compound & symmetry & system & functional & remark & result & experiment \\
\hline
Al2Mg(100) surface & Cmcm, #63 & 6.2 Å film & EAM (force field) & - & surface energy σ 0.8 J/m² & - \\
α-quartz SiO2(0001) surface & - & 10.9 Å film & LDA & doubtful: it includes the strain energy of another functional's geometry & surface energy σ 2.5 J/m² & SiO2 (quartz, P3121): mean surface energy 0.78 J/m² (powder) \\
Si5C3Ge2 & C2, #5 & - & LDA & doubtful & CBM effective mass 0.25 m0 & - \\
Al2Ga2PN3(110) surface & Fmm2, #42 & 4.8 Å film & PBE & - & surface energy σ 1.6 J/m² & - \\